According to HSE06@PBE, an ultrathin sheet of SSeW (P3̄m1) (layer count 1) (remark: doubtful) has an electron affinity of 3.66 eV.
According to LDA, In₂STe₂ (Cm) has a density of states within about 0.4 eV of the Fermi level of 0.119 states/eV per atom and an energy of mixing from In2Te3 and In2S3 in the Imm2 structure of 24.48 meV/atom.
At the GGA-PBEsol level, a neutral C vacancy defect (VC) in a sheet of CIY (24-site supercell) shows a work function of 4.42 eV.
According to BLYP, PdSi₂Ti (P2₁/m) has a density of states within about 0.2 eV of the Fermi level of 0.331 states/eV per atom.
At the PBE+D3(BJ) level, a La-on-Hf substitution (LaHf) (site 2 of 2) in Hf₂Se₈TaZr (P2/m) (1 of 4 replaced) shows a substitution energy of 0.77 eV.
According to MACE-MPA-0+D3(BJ) (machine-learned potential), a neutral Mg vacancy defect (VMg) in MgO (magnesia) (Fm3̄m) (32-atom simulation cell, O-rich chemical potentials) has a formation energy of 1.70 eV.
At the MS2 level, a (010)-oriented surface of Ge₂HfTi (Amm2) (3.8-Å-thick slab) (remark: doubtful: it includes the strain energy of another functional's geometry) shows a surface energy of 1.94 J/m2.
At the PET-OMat-S (machine-learned potential) level, Cd₄SSe₂Te (Amm2) shows a transverse speed of sound in a polycrystal of 1.652 km/s and an elastic Debye temperature of 177.0 K.
At the Stillinger-Weber (force field) level, Zn3CdSe2STe (Pmm2) shows a shear modulus (Hill average) of 34.35 GPa, a Young's modulus (Hill average) of 88.85 GPa, a highest zone-centre vibration of the computed cell of 423.3 cm⁻¹, an energy of mixing from Cd4Se2STe and Zn4Se2STe in the Pmm2 structure of -1.053 meV/atom, a Poisson's ratio (Hill average) of 0.293 and a longitudinal speed of sound in a polycrystal of 4.727 km/s.
At the PET-OMat-S (machine-learned potential) level, SiGe (R-3m) shows a formation energy of 0.02 eV/atom.
According to GGA-PBEsol, a (100)-oriented surface of AgF₆PdRb₂ (I4/mmm) (9.2-Å-thick slab) has a surface energy of 0.35 J/m2.
At the PET-OMat-S (machine-learned potential) level, the (110) surface of LaGaSb2 (C2221) (8.5 Å film) shows a surface energy of 0.74 J/m2.
At the MACE-MPA-0 (machine-learned potential) level, CHf₃N₂ (P2/m) shows a shear modulus (Hill average) of 178.7 GPa, a Young's modulus (Hill average) of 444.9 GPa and a Poisson's ratio (Hill average) of 0.245.
According to GGA-PBEsol, a (001)-oriented surface of C49-titanium disilicide (8.9-Å-thick slab) (remark: doubtful: it includes the strain energy of another functional's geometry) has a surface energy of 1.86 J/m2.
At the PET-OMAD-S (machine-learned potential) level, a (112̄0)-oriented surface of CNbTa (P3m1) (6.3-Å-thick slab) shows a surface energy of 3.38 J/m2.
Experimentally, undoped LaAlO3 (perovskite, R-3c) has a band gap of 5.6 eV. According to HSE06@PBE, neutral Al on the La site (AlLa) in rhombohedral LAO (40-site supercell) has a calculated widest gap near the Fermi level of 6.481 eV and a calculated gap between filled and empty levels of 6.481 eV.
At the rVV10 level, an ultrathin sheet of Cr₂GeSiTe₆ (R3) (layer count 1) shows a largest spin moment on one atom of 2.990 μB.
At the GGA-PBEsol level, a Ge-on-Al substitution (GeAl) in AlAs₃Ni₄ (P6̄m2) (1 of 4 replaced) shows a lattice constant a of 3.603 Å, a lattice constant c of 9.798 Å, a mean distance from the doped site to its 6 nearest neighbours of 2.370 Å and a change in volume per atom of 0.013 %.
At the GGA-PBE level, a (111)-oriented surface of L12 Ni₃Pd (4.2-Å-thick slab) shows a density of states within about 0.2 eV of the Fermi level of 1.885 states/eV per atom, a spin polarisation near the Fermi level of -81.37 % and a largest spin moment on one atom of 0.812 μB.
According to optB86b-vdW, a (101̄0)-oriented surface of hcp strontium (P6₃/mmc) (3.6-Å-thick slab) has a density of states within about 0.2 eV of the Fermi level of 1.562 states/eV per atom.
According to MACE-MPA-0+D3(BJ) (machine-learned potential), a (112̄0)-oriented surface of AlAs₃GaIn (P3m1) (6.3-Å-thick slab) has a surface energy of 0.76 J/m2.
At the PET-OMat-S+D3(BJ) (machine-learned potential) level, a neutral Se-on-S antisite (site 5 of 7) in W4S7Se (Pm) (24-atom cell, from the pure elements) shows a formation energy of 0.63 eV.
According to LDA, AgCl₄In (C2/m) (remark: doubtful) has a hole mass (harmonic mean over directions) of 2.308 m_e.
At the GGA-PBE level, neutral Ta on the Hf site (TaHf) (site 2 of 2) in Hf₂S₅SeTa (P3m1) (36-site supercell) shows a density of states within about 0.4 eV of the Fermi level of 0.303 states/eV per atom.